{"compound": "α-cristobalite SiO2(101) with 4.9 single silanols per nm²", "system": "band of the O-H stretch of weakly hydrogen-bonded OH bonded to Si (the higher in wavenumber of 2 such; one mode per cell) at the reacting site after the step O-H* + BCl3 → O-BCl2* + HCl, 1.6 nm² cell", "method": "DFT (PBEsol)", "remark": "not checked against measurements; the product may have lower forms; rough, from few k-points", "per-cell infrared absorption intensity summed over x and y in the surface plane [km/mol]": 410}